LiMg₂Pt (R3̄m), Au on the Li site (AuLi), +2% biaxial strain in the (111) plane, 1/8 doping by PBEsol => DOS within ~0.4 eV of EF 0.346 states/eV per atom
As₁₅Te (Cm), distant pair by PBEsol+D3(BJ) (remark: doubtful: it includes the strain energy of another functional's geometry) => pair binding energy (negative = bound) -0.118 eV
zirconium(III) nitride(101̄0) surface (P6₃/mmc), 11.0 Å thick film by WC (remark: doubtful: it includes the strain energy of another functional's geometry) => γ_surf 2.39 J/m2
willemite-II trisilicon tetranitride (I4̄3d), In on the Si site (InSi), doped with 8.33% indium by r²SCANh => calculated largest Eg near the Fermi energy 4.641 eV, calculated ε(lowest unoccupied) − ε(highest occupied) 0.000 eV, net μ_spin per cell 0.986 μ_B, maximum local spin moment 0.093 μ_B [expt.: undoped Si3N4 (amorphous): band gap = 5.0 eV (stoichiometric)]
BiSb₃Se₆ (Cm) by rev-vdW-DF2 => formation enthalpy -0.30 eV per atom
rock-salt hafnium(III) nitride, neutral vacant N site (VN), 32-site supercell by PBE => DOS within ~0.4 eV of EF 0.306 states/eV per atom
NbRu₂Al (Fm3̄m), Pb on the Al site (PbAl), 1 of 8 replaced by LDA => DOS within ~0.4 eV of EF 0.333 states/eV per atom
Sn₂GeS₂Se₄, As on the Se site (AsSe) (site 1 of 4) in a sheet, doped with 25% arsenic by PBEsol (remark: doubtful) => net μ_spin per cell 0.277 μ_B, maximum local spin moment 0.051 μ_B
ε-FeSi-type nickel monosilicide(001) surface, 4.5 Å thick film by WC (remark: doubtful: it includes the strain energy of another functional's geometry) => γ_surf 1.34 J/m2
B2AlAsSb2 (P3m1) by HSE06+D3(BJ) => calculated smallest valence-to-conduction band gap at the same k-point 2.033 eV
rhombohedral elemental antimony(112̄0) surface (R3̄m), 15.1 Å thick film by PBE => WF 4.43 eV [expt.: Sb (rhombohedral, R-3m): work function = 4.55 eV]
Ba3SrHg2Bi4 (Cm) by PBE+D3 => DOS within ~0.4 eV of EF 0.274 states/eV per atom, energy of mixing ΔE_mix (reference states: Ba₂HgBi₂ and Sr₂HgBi₂, both in space group Ibam) 7.129 meV atom⁻¹
B20 RuGe (P213), (001) surface, 9.7 Å film by PBEsol => γ_surf 1.92 J/m2
body-centered cubic vanadium metal(110) surface, 12.6 Å thick film by r²SCAN (remark: doubtful: it includes the strain energy of another functional's geometry) => γ_surf 2.66 J/m2 [expt.: V (bcc, Im-3m): mean surface energy = 2.5 J/m²]
TaWMo₂S₈ (Pmm2), neutral W on the S site (WS) (next to 1 Mo and 2 W), 24-site supercell by rVV10 => DOS within ~0.4 eV of EF 0.306 states/eV per atom
AuCu3-type NdPt₃(111) surface, 4.7 Å thick film by MACE-MPA-0 (machine-learned potential) => γ_surf 1.13 J/m2
AlVC₂(112̄0) surface (P3m1), 5.1 Å thick film by rev-vdW-DF2 => DOS within ~0.2 eV of EF 0.383 states/eV per atom
LaFeSi (P4/nmm), (100) surface, 12.1 Å film by PBEsol (remark: doubtful) => average nearest-neighbor distance ⟨dNN⟩ 2.459 angstrom, film thickness t from the outermost nuclear positions 10.67 angstrom, minimum distance between any two atoms 2.251 angstrom
PdPt₅Ge₃(010) surface (Amm2), 5.9 Å thick film by LDA (remark: doubtful: it includes the strain energy of another functional's geometry) => γ_surf 1.86 J/m2
Rh₃Co₄Ru₅ (C2) by PBEsol => atomic volume 12.4 Å³/atom
Al₂BN₃, two-dimensional (2D) nanosheet by revPBE+D3(BJ) => EA 1.94 eV
diplatinum silicide (Fmmm), Ni on the Pt site (NiPt), +1.2% biaxial strain in the (110) plane, 1/16 doping by PBE (remark: doubtful) => energy of substitution 0.46 eV
2H Cu₃Al martensite(100) surface, 6.3 Å thick film by r²SCAN => γ_surf 1.50 J/m2
Sr₆Ca₅La₃ (Pm) by PET-OMAD-S (machine-learned potential) => bulk modulus B 16 GPa